r2SCAN+rVV10 run on non-crystalline Ta–Al–Hf–O (20.4 at.% Ta, 8.5 at.% Al, 2.5 at.% Hf and 68.7 at.% O) (remark: a learned potential made the glass; this method failed its lab check; its conductivities tend to be low) finished: kAF (T = 600 K) = 0.825 W/m·K
r2SCAN+rVV10 run on non-crystalline AsSbS (atomic ratio As:Sb:S = 24:7:69) (remark: a learned potential made the glass; this method failed its lab check; its conductivities tend to be low) finished: kAF (T = 600 K) = 0.176 W/m·K
r2SCAN+rVV10 run on non-crystalline Ta–Ba–Ge–O (23.5 at.% Ta, 4.6 at.% Ba, 2.8 at.% Ge and 69 at.% O) (remark: a learned potential made the glass; this method failed its lab check; its conductivities tend to be low) finished: kAF (T = 600 K) = 0.704 W/m·K
r2SCAN+rVV10 run on non-crystalline Ga–Si–W–In–O (14.2 at.% Ga, 10.2 at.% Si, 6.8 at.% W, 2.7 at.% In and 66.1 at.% O) (remark: a learned potential made the glass; the cells have voids; this method failed its lab check; its conductivities tend to be low) finished: kAF (T = 600 K) = 0.630 W/m·K
r2SCAN+rVV10 run on non-crystalline Ta–Zr–O (18.5 at.% Ta, 11.8 at.% Zr and 69.7 at.% O) (remark: a learned potential made the glass; this method failed its lab check; its conductivities tend to be low) finished: kAF (T = 100 K) = 0.387 W/m·K, kAF (T = 150 K) = 0.531 W/m·K, kAF (T = 200 K) = 0.637 W/m·K, kAF (T = 250 K) = 0.714 W/m·K, kAF (T = 400 K) = 0.845 W/m·K, kAF (T = 500 K) = 0.887 W/m·K
r2SCAN+rVV10 run on non-crystalline GeTe (atomic ratio Ge:Te = 38:62) (remark: a learned potential made the glass; this method failed its lab check; its conductivities tend to be low) finished: kAF (T = 600 K) = 0.145 W/m·K
r2SCAN+rVV10 run on non-crystalline Si–Li–Y–O (22.5 at.% Si, 11.6 at.% Li, 6 at.% Y and 59.8 at.% O) (remark: a learned potential made the glass; this method failed its lab check; its conductivities tend to be low) finished: kAF (T = 600 K) = 1.04 W/m·K
r2SCAN+rVV10 run on amorphous Hf92Si8 oxide (remark: a learned potential made the glass; this method failed its lab check; its conductivities tend to be low) finished: kAF (T = 600 K) = 0.943 W/m·K
r2SCAN+rVV10 run on non-crystalline GeTeSe (atomic ratio Ge:Te:Se = 39:33:28) (remark: a learned potential made the glass; this method failed its lab check; its conductivities tend to be low) finished: kAF (T = 100 K) = 0.133 W/m·K, kAF (T = 150 K) = 0.139 W/m·K, kAF (T = 200 K) = 0.142 W/m·K, kAF (T = 250 K) = 0.143 W/m·K, kAF (T = 400 K) = 0.145 W/m·K, kAF (T = 500 K) = 0.145 W/m·K
r2SCAN+rVV10 run on amorphous Hf46Al30Si24 oxide (remark: a learned potential made the glass; this method failed its lab check; its conductivities tend to be low) finished: kAF (T = 600 K) = 0.931 W/m·K
r2SCAN+rVV10 run on a-Si₃₇Sb₂₀Te₄₃ (remark: a learned potential made the glass; this method failed its lab check; its conductivities tend to be low) finished: kAF (T = 100 K) = 0.117 W/m·K, kAF (T = 150 K) = 0.123 W/m·K, kAF (T = 200 K) = 0.126 W/m·K, kAF (T = 250 K) = 0.128 W/m·K, kAF (T = 400 K) = 0.129 W/m·K, kAF (T = 500 K) = 0.130 W/m·K
r2SCAN+rVV10 run on non-crystalline Hf–Lu–Ti–O (27.2 at.% Hf, 4.1 at.% Lu, 2.7 at.% Ti and 66 at.% O) (remark: a learned potential made the glass; this method failed its lab check; its conductivities tend to be low) finished: kAF (T = 100 K) = 0.399 W/m·K, kAF (T = 150 K) = 0.557 W/m·K, kAF (T = 200 K) = 0.679 W/m·K, kAF (T = 250 K) = 0.768 W/m·K, kAF (T = 400 K) = 0.912 W/m·K, kAF (T = 500 K) = 0.957 W/m·K
r2SCAN+rVV10 run on non-crystalline Ta–Bi–Ti–Hf–O (18.2 at.% Ta, 5.9 at.% Bi, 5 at.% Ti, 2.2 at.% Hf and 68.7 at.% O) (remark: a learned potential made the glass; this method failed its lab check; its conductivities tend to be low) finished: kAF (T = 100 K) = 0.340 W/m·K, kAF (T = 150 K) = 0.468 W/m·K, kAF (T = 200 K) = 0.563 W/m·K, kAF (T = 250 K) = 0.633 W/m·K, kAF (T = 400 K) = 0.751 W/m·K, kAF (T = 500 K) = 0.789 W/m·K
r2SCAN+rVV10 run on non-crystalline Al–Si–O–N (20.1 at.% Al, 20.1 at.% Si, 38.9 at.% O and 20.9 at.% N) (remark: a learned potential made the glass; this method failed its lab check; its conductivities tend to be low) finished: kAF (T = 600 K) = 1.56 W/m·K
r2SCAN+rVV10 run on non-crystalline In–Mg–Zn–Ga–O (15.3 at.% In, 13.5 at.% Mg, 11.2 at.% Zn, 4.9 at.% Ga and 55.1 at.% O) (remark: a learned potential made the glass; this method failed its lab check; its conductivities tend to be low) finished: kAF (T = 600 K) = 0.928 W/m·K
r2SCAN+rVV10 run on non-crystalline Si–Al–Y–O–N (20.6 at.% Si, 9.1 at.% Al, 8.4 at.% Y, 50.7 at.% O and 11.1 at.% N) (remark: a learned potential made the glass; this method failed its lab check; its conductivities tend to be low) finished: kAF (T = 100 K) = 0.414 W/m·K, kAF (T = 150 K) = 0.592 W/m·K, kAF (T = 200 K) = 0.721 W/m·K, kAF (T = 250 K) = 0.814 W/m·K, kAF (T = 400 K) = 0.978 W/m·K, kAF (T = 500 K) = 1.03 W/m·K
r2SCAN+rVV10 run on non-crystalline Si–B–Zr–O (21.4 at.% Si, 10.5 at.% B, 3.2 at.% Zr and 64.9 at.% O) (remark: a learned potential made the glass; this method failed its lab check; its conductivities tend to be low) finished: kAF (T = 100 K) = 0.380 W/m·K, kAF (T = 150 K) = 0.504 W/m·K, kAF (T = 200 K) = 0.591 W/m·K, kAF (T = 250 K) = 0.655 W/m·K, kAF (T = 400 K) = 0.776 W/m·K, kAF (T = 500 K) = 0.824 W/m·K
r2SCAN+rVV10 run on non-crystalline Si–P–Zr–O (21.6 at.% Si, 6.5 at.% P, 4.2 at.% Zr and 67.7 at.% O) (remark: a learned potential made the glass; this method failed its lab check; its conductivities tend to be low) finished: kAF (T = 600 K) = 0.936 W/m·K
r2SCAN+rVV10 run on non-crystalline GeAsSe (atomic ratio Ge:As:Se = 33:12:55) (remark: a learned potential made the glass; this method failed its lab check; its conductivities tend to be low) finished: kAF (T = 600 K) = 0.169 W/m·K
r2SCAN+rVV10 run on non-crystalline AsSe (atomic ratio As:Se = 19:81) (remark: a learned potential made the glass; this method failed its lab check; its conductivities tend to be low) finished: kAF (T = 600 K) = 0.142 W/m·K
r2SCAN+rVV10 run on amorphous Ge28As10Si10Se52 (remark: a learned potential made the glass; this method failed its lab check; its conductivities tend to be low) finished: kAF (T = 600 K) = 0.162 W/m·K
r2SCAN+rVV10 run on non-crystalline In–Si–O (26.8 at.% In, 11 at.% Si and 62.2 at.% O) (remark: a learned potential made the glass; this method failed its lab check; its conductivities tend to be low) finished: kAF (T = 100 K) = 0.388 W/m·K, kAF (T = 150 K) = 0.495 W/m·K, kAF (T = 200 K) = 0.566 W/m·K, kAF (T = 250 K) = 0.615 W/m·K, kAF (T = 400 K) = 0.692 W/m·K, kAF (T = 500 K) = 0.716 W/m·K
r2SCAN+rVV10 run on non-crystalline Zr–Hf–La–O (18 at.% Zr, 8.7 at.% Hf, 8 at.% La and 65.3 at.% O) (remark: a learned potential made the glass; this method failed its lab check; its conductivities tend to be low) finished: kAF (T = 600 K) = 0.989 W/m·K
r2SCAN+rVV10 run on non-crystalline Si–Al–Ti–O (20.5 at.% Si, 11.6 at.% Al, 3.2 at.% Ti and 64.7 at.% O) (remark: a learned potential made the glass; this method failed its lab check; its conductivities tend to be low) finished: kAF (T = 600 K) = 1.12 W/m·K